Compound, Space group, Case, Functional, Result
Cu2ZnSiS2Te2, "C2, #5", "(001) biaxial strain, ε = -1.5%", PET-MAD-S 1.6 (machine-learned potential), volume 22 Å³/atom
Pb2ZnSSe2, Imm2, -, MACE-MPA-0 (machine-learned potential), compression modulus 18 GPa
intermetallic TaNbMo, "Imma, #74", -, r2SCAN, total EPC strength λ 0.315; electronic mean free path ℓ at 300 K 9.455 nm
intermetallic Zr2PdAu, "Fm-3m, #225", -, PET-OMat-S (machine-learned potential), lowest q = 0 optical phonon frequency ν_opt (minus sign if imaginary) 43.47 cm^-1